Simulation summary

| formula | space group | case | method | volume [Å³ per atom] |
|---|---|---|---|---|
| Nb3Mo13 | Amm2, no. 38 | at 20 GPa | DFT (r2SCAN) | 15.0 |